| compound | space group | functional | volume per atom [A^3/atom] |
|---|---|---|---|
| CsRbLa2Si8 | #5 | LDA | 23.1 |
| ZrSnS4 | P2/m | CHGNet 0.3.0+D3(BJ) (machine-learned potential) | 22.0 |